According to DFT (r2SCAN), Br substituting for S in WC-type HfS (P-6m2) (1 in 18) has a substitution energy E_sub of 3.2 eV. At the DFT (r2SCAN) level, a Ga dopant on a Zn site (4-fold site) in LaZn3In (C2/m) (1 in 18) shows a substitution energy E_sub of -0.4 eV. At the DFT (r2SCAN) level, Ge substituting for Si in Sr3SiO (Pnma) (1 in 8) shows a substitution energy E_sub of -0.5 eV. At the hybrid DFT (HSE06) level, a Ti dopant on a Ta site in Ba3Ta2O8 (R-3m) (1 in 4) (remark: doubtful: it includes the strain energy of another functional's geometry) shows a substitution energy E_sub of 2.9 eV. At the DFT (PBEsol) level, a C dopant on a P site in CaIrNiP2 (I-4m2) (1 in 10) shows a substitution energy E_sub of 2.3 eV. According to SevenNet-l3i5 (machine-learned potential), a Tl dopant on a Cd site (site 1 of 5) in Cd5STe4 (Cm) (1 in 15) has a substitution energy E_sub of 0.8 eV. At the r²SCAN+D3(BJ) level, a Ba dopant on a Sr site in SrCa2WN4 (Pmn21) (1 in 4) (remark: doubtful: it includes the strain energy of another functional's geometry) shows a substitution energy E_sub of 0.3 eV. At the r²SCAN+rVV10 level, Cl substituting for Te (3-fold site) in Fe3Te4 (R-3) (1 in 16) (remark: doubtful: it includes the strain energy of another functional's geometry) shows a substitution energy E_sub of -0.9 eV. At the PET-OMat-S (machine-learned potential) level, a Br dopant on a S site in Ba3SSe2 (P-3m1) (1 in 4) shows a substitution energy E_sub of 0.3 eV. At the r²SCAN+D3(BJ)-ATM level, Cl substituting for Se in YScSe2 (R-3m) (1 in 14) (remark: doubtful) shows a substitution energy E_sub of 1.1 eV. At the DFT (PBEsol) level, a Mo dopant on a Sb site in ZrSbSe (C2/m) (1 in 10) shows a substitution energy E_sub of 3.0 eV. At the SevenNet-0 (machine-learned potential) level, an O dopant on a C site (next to 3 Nb and 3 Ti) in TiNb3C2N2 (R3m) (1 in 8) shows a substitution energy E_sub of -2.6 eV. At the DFT (r2SCAN) level, P substituting for C in rhombohedral graphite (C) (R-3m) (1 in 50) (remark: doubtful: it includes the strain energy of another functional's geometry) shows a substitution energy E_sub of 3.4 eV. According to optB88-vdW, a Sr dopant on a K site (site 2 of 2) in K2PbHgCl6 (R3) (1 in 6) (remark: doubtful: it includes the strain energy of another functional's geometry) has a substitution energy E_sub of -1.7 eV. According to DFT (PBEsol), a Sb dopant on a Ge site (site 9 of 11) in SnGe11 (P1) (1 in 33) has a substitution energy E_sub of 0.7 eV. According to hybrid DFT (HSE06), a Hf dopant on a W site in Zr2W2C3 (R-3m) (1 in 8) has a substitution energy E_sub of -0.8 eV. According to MS2, a Zn dopant on a Sn site in A15 Nb3Sn (1 in 8) (remark: doubtful: it includes the strain energy of another functional's geometry) has a substitution energy E_sub of 1.4 eV. According to hybrid DFT (HSE06), Ga substituting for Al in NbCo3Ni3Al (Amm2) (1 in 4) (remark: doubtful) has a substitution energy E_sub of 0.5 eV. According to TM, Se substituting for Hg in HgO (P3221) (1 in 12) (remark: doubtful: it includes the strain energy of another functional's geometry) has a substitution energy E_sub of 1.1 eV. At the hybrid DFT (HSE06) level, a Te dopant on a S site in kesterite-type Cu2ZnSnS4 (1 in 16) shows a substitution energy E_sub of 0.9 eV. At the DFT (PBEsol) level, an In dopant on an Ag site in Sr7Ag3 (P63mc) (1 in 12) shows a substitution energy E_sub of -0.2 eV. According to DFT (PBEsol), an Au dopant on a Pd site (site 2 of 3) in Sr2Pd4CuGe3 (C222) (1 in 12) has a substitution energy E_sub of 0.5 eV. At the optB88-vdW level, a Fe dopant on a Mg site in MgSc3S (Pm-3m) (1 in 8) (remark: doubtful: it includes the strain energy of another functional's geometry) shows a substitution energy E_sub of 1.1 eV. At the LDA+SOC level, a Ge dopant on an Al site in V-phase Sc2AlSi2 (1 in 6) shows a substitution energy E_sub of 0.7 eV. At the DFT (r2SCAN) level, Sn substituting for Tl in Fr2AgTlI6 (Fm-3m) (1 in 4) (remark: doubtful) shows a substitution energy E_sub of -0.9 eV. According to hybrid DFT (HSE06), a Ta dopant on a Ge site in Ga2GeO5 (Pnnm) (1 in 4) (remark: doubtful: it includes the strain energy of another functional's geometry) has a substitution energy E_sub of -0.9 eV. According to PET-OMat-S (machine-learned potential), As substituting for N (site 2 of 5) in AlN (R3m) (1 in 35) has a substitution energy E_sub of 5.2 eV. According to DFT (PBEsol), a Pt dopant on a Si site in SiO2 (P6322) (1 in 12) has a substitution energy E_sub of 11.3 eV. According to DFT (r2SCAN), a N dopant on a C site in Sc2C (P-3m1) (1 in 9) has a substitution energy E_sub of -2.5 eV. At the DFT (r2SCAN) level, Si substituting for Sn in SnGe3 (R-3m) (1 in 8) shows a substitution energy E_sub of 0.0 eV. At the r²SCAN+rVV10 level, Au substituting for Si in Ir2Si (Pnma) (1 in 8) shows a substitution energy E_sub of 3.9 eV. According to DFT (PBEsol), Ga substituting for Sn in K2NbSnO6 (Fm-3m) (1 in 4) has a substitution energy E_sub of 1.8 eV.